| formula | space group | functional | result |
|---|---|---|---|
| sodium thallium actinium bromide (NaTl$_{2}$AcBr$_{6}$) | P2$_{1}$/c | r2SCAN+rVV10 | occupation n_4p per Br atom 5.4; DOS-weighted average of E − E$_{VBM}$ over occupied Br 4p states -1.44 eV |
| Pd3Pt3Ge2 | Pmmm | r2SCAN meta-GGA | occupation n_4d per Pd atom 9.3; centroid of the occupied Pd 4d PDOS (E$_{F}$ = 0) -3.18 eV; occupation n_5d per Pt atom 9.0; centroid of the occupied Pt 5d PDOS (E$_{F}$ = 0) -3.46 eV; occupation n_4s per Ge atom 1.5; centroid of the occupied Ge 4s PDOS (E$_{F}$ = 0) -8.95 eV |
| C$_{12}$H$_{10}$Cl$_{2}$N$_{2}$ | P2$_{1}$/c | r2SCAN+rVV10 | occupation n_3p per Cl atom 5.1; DOS-weighted average of E − E$_{VBM}$ over occupied Cl 3p states -2.50 eV |
| Ta2Nb5Ni6 | R-3m | r2SCAN meta-GGA | occupation n_5d per Ta atom 4.0; centroid of the occupied Ta 5d PDOS (E$_{F}$ = 0) -2.37 eV; occupation n_4d per Nb atom 4.3; centroid of the occupied Nb 4d PDOS (E$_{F}$ = 0) -2.35 eV; occupation n_3d per Ni atom 8.7; centroid of the occupied Ni 3d PDOS (E$_{F}$ = 0) -2.42 eV |
| BaNb2Xe5F22 | Fmmm | r2SCAN meta-GGA | occupation n_5p per Ba atom 6.0; DOS-weighted average of E − E$_{VBM}$ over occupied Ba 5p states -9.42 eV; occupation n_4d per Nb atom 2.2; DOS-weighted average of E − E$_{VBM}$ over occupied Nb 4d states -4.26 eV; occupation n_5p per Xe atom 4.6; DOS-weighted average of E − E$_{VBM}$ over occupied Xe 5p states -2.28 eV |
| ScAsS | P4/nmm | r2SCAN meta-GGA | occupation n_3d per Sc atom 1.7; occupation n_4s per As atom 1.7; centroid of the occupied As 4s PDOS (E$_{F}$ = 0) -10.98 eV; occupation n_4p per As atom 3.5; occupation n_3p per S atom 4.8; centroid of the occupied S 3p PDOS (E$_{F}$ = 0) -3.36 eV |
| K$_{2}$SeO$_{4}$ | Fddd | r2SCAN meta-GGA | occupation n_3p per K atom 6.0; DOS-weighted average of E − E$_{VBM}$ over occupied K 3p states -10.94 eV; occupation n_4p per Se atom 1.4; DOS-weighted average of E − E$_{VBM}$ over occupied Se 4p states -4.73 eV; occupation n_2p per O atom 5.0; DOS-weighted average of E − E$_{VBM}$ over occupied O 2p states -1.66 eV |
| yttrium scandium oxide (Y$_{3}$ScO$_{6}$) | Cmc2$_{1}$ | r2SCAN meta-GGA | occupation n_4d per Y atom 1.2; DOS-weighted average of E − E$_{VBM}$ over occupied Y 4d states -2.21 eV; occupation n_3d per Sc atom 1.3; DOS-weighted average of E − E$_{VBM}$ over occupied Sc 3d states -2.19 eV; occupation n_2p per O atom 4.9; DOS-weighted average of E − E$_{VBM}$ over occupied O 2p states -1.65 eV |
| lanthanum gallium germanide (LaGa$_{3}$Ge) | Cmcm | r2SCAN meta-GGA | occupation n_5d per La atom 2.1; centroid of the occupied La 5d PDOS (E$_{F}$ = 0) -2.73 eV; occupation n_4f per La atom 0.2; centroid of the occupied La 4f PDOS (E$_{F}$ = 0) -1.39 eV; occupation n_4s per Ga atom 1.1; centroid of the occupied Ga 4s PDOS (E$_{F}$ = 0) -6.60 eV |
| ordered ZnIn$_{0.5}$Ga$_{0.5}$ | Cmcm | r2SCAN meta-GGA | occupation n_3d per Zn atom 10; centroid of the occupied Zn 3d PDOS (E$_{F}$ = 0) -7.69 eV; occupation n_5s per In atom 1.4; centroid of the occupied In 5s PDOS (E$_{F}$ = 0) -4.84 eV; occupation n_5p per In atom 2.2; centroid of the occupied In 5p PDOS (E$_{F}$ = 0) -4.04 eV |
| silver bismuth chloride (Ag$_{2}$BiCl$_{6}$) | P4$_{2}$/mnm | r2SCAN+rVV10 | occupation n_4d per Ag atom 9.7; centroid of the occupied Ag 4d PDOS (E$_{F}$ = 0) -2.65 eV; occupation n_6s per Bi atom 2.0; centroid of the occupied Bi 6s PDOS (E$_{F}$ = 0) -9.63 eV; occupation n_6p per Bi atom 1.8; occupation n_3p per Cl atom 5.5 |
| calcium gold aluminum silicide (Ca$_{2}$Au$_{2}$Al$_{6}$Si$_{3}$) | I4mm | r2SCAN meta-GGA | occupation n_5d per Au atom 9.5; centroid of the occupied Au 5d PDOS (E$_{F}$ = 0) -6.35 eV; occupation n_3p per Al atom 2.2; centroid of the occupied Al 3p PDOS (E$_{F}$ = 0) -4.44 eV; occupation n_3p per Si atom 3.3; centroid of the occupied Si 3p PDOS (E$_{F}$ = 0) -4.00 eV |